DFT-r2SCAN gives InNb2O8Y (No. 3) a me* of 1.97 m₀.
r2SCAN0 predicts that Ca3NbO8V (No. 8) has a computed energy band gap of 6.4 eV.
AM05 gives Cd3Te4Zn (No. 25) a formation energy of -0.3 eV/atom.
Experimentally, unstrained WS2 (P63/mmc) has a smallest direct gap of 2.0 eV (300 K, A exciton transition energy, exciton binding not added). GFN1-xTB (tight binding) gives 2H-WS2 (P63/mmc) (+3.6% shear strain between [0001] and [11-20]) (remark: doubtful: it relaxed to a cell whose proportions differ from the given one's by over 8%) a computed smallest valence-to-conduction band gap at the same k-point of 2.148 eV.
DFT-PBEsol predicts that AlLi2 (No. 63) has a min. optical phonon freq. at Γ (imag. as negative) of 109.1 cm⁻¹.
DFT-HSE06 gives K2BeGeCl6 (R3) a formation energy of -1.6 eV/atom.
DFT-r2SCAN gives GeSc3 (No. 221) a formation energy of -0.4 eV/atom.
DFT-PBEsol gives NiGe2 (nickel digermanide) (No. 225) a formation energy of -0.2 eV/atom.
PET-OMAD-S (machine-learned potential) gives AlAs2GaIn2Sb2 (No. 6) ((001) in-plane biaxial strain of +3%) a V/N of 30 Å³ per atom.
r2SCAN+D3(BJ)-ATM gives KNaZnTe2 (I-4m2) a V/N of 31 Å³ per atom.
DFT-r2SCAN gives Sr2Sb2O7 (Imma) a V/N of 14 Å³ per atom.
DFT (LDA) predicts that MgIn2SiO6 (R-3) has a me* of 0.31 m₀.
SevenNet-0 (machine-learned potential) gives CuGe2La2Pd (No. 187) a V/N of 23 Å³ per atom.
DFT-HSE06 predicts that C4Nb2SiTi (No. 156) (shear strain of +3% between the [1-100] and [0001] directions) (remark: doubtful: the k-mesh, or the interpolation on it, may be too coarse) has a near-Fermi-level density of states (DOS, window half-width ≈ 0.2 eV) of 0.312 states/eV per atom.
DFT-PBEsol predicts that BaHfN2 (No. 122) has an orientationally averaged effective hole mass (harmonic average) of 0.809 m₀, a GH of 30.72 GPa, a modulus of elasticity (Hill average) of 82.71 GPa, a C11 of 186.5 GPa and a C12 of 67.10 GPa.
AM05 gives AuBiCs2 (No. 63) a formation energy of -0.4 eV/atom.
DD-r2SCANH predicts that layered hexagonal MgMoN2 ((10-10) in-plane biaxial strain of +4.5%) has a computed smallest valence-to-conduction band gap at the same k-point of 2.066 eV.
DFT (LDA) gives CdFO2Sb (No. 11) a V/N of 14 Å³ per atom.
DFT (LDA) predicts that H4LaY (No. 123) (1:1 superlattice) has a near-Fermi-level density of states (DOS, window half-width ≈ 0.4 eV) of 0.279 states/eV per atom, a GH of 43.80 GPa, a modulus of elasticity (Hill average) of 111.2 GPa, a Poisson's ratio (Voigt–Reuss–Hill average) of 0.269, a polycrystalline longitudinal elastic wave velocity vl of 5.222 km s⁻¹ and a polycrystalline shear wave velocity of 2.935 km s⁻¹.
PET-MAD-S 1.6+D3(BJ) (machine-learned potential) gives Hg3MgSe4 (No. 121) a V/N of 28 Å³ per atom.
B3PW91 predicts that In4AlP3Sb2 (Imm2) has a computed smallest valence-to-conduction band gap at the same k-point of 1.037 eV.
DFT (LDA) gives Rb2CdF4 (I4/mmm) (+0.8% biaxial strain in the (001) plane) a V/N of 18 Å³ per atom.
DFT-HSE06 predicts that Ca2GaO6Pt (No. 148) (remark: without LO-TO splitting) has a highest optical phonon frequency at Γ of 764 cm⁻¹.
PET-OMat-S (machine-learned potential) predicts that BePbS4Zn2 (No. 121) has a C11 of 95.46 GPa, a C12 of 55.16 GPa, a C13 of 51.53 GPa, a C33 of 50.26 GPa and a C44 of 14.66 GPa.
DFT-r2SCAN gives Mg7S2Se3Te2 (No. 160) ((0001) in-plane biaxial strain of +2%) a V/N of 28 Å³ per atom.
DFT (LDA) predicts that AlO3Ti (No. 148) has a near-Fermi-level density of states (DOS, window half-width ≈ 0.2 eV) of 0.454 states/eV per atom, a spin polarisation in the vicinity of the Fermi level of 71.13 % and a largest on-site spin moment of 0.810 μ_B.
DFT-HSE06 gives Cd2MgO3 (No. 9) (remark: doubtful: it includes the strain energy of another functional's geometry) a formation energy of -1.6 eV/atom.
r2SCAN+D3(BJ) predicts that HNPb2 (No. 164) has a near-Fermi-level density of states (DOS, window half-width ≈ 0.2 eV) of 0.221 states/eV per atom and an average vF of 6.101 10⁵ m/s.
DFT-HSE06 predicts that B2O5SrZn (No. 5) has a computed energy band gap of 5.5 eV.
DFT-PBEsol predicts that SiTaZr (No. 139) has a near-Fermi-level density of states (DOS, window half-width ≈ 0.2 eV) of 0.498 states/eV per atom, a GH of 66.22 GPa, a modulus of elasticity (Hill average) of 175.3 GPa, a C11 of 212.9 GPa, a C12 of 190.8 GPa and a C13 of 85.47 GPa.
HISS gives MoSe4Zr (No. 12) a computed energy band gap of 0.0 eV.
MACE-MPA-0+D3(BJ) (machine-learned potential) predicts that Cl6CsGaSn (No. 149) has a bulk modulus of 16 GPa.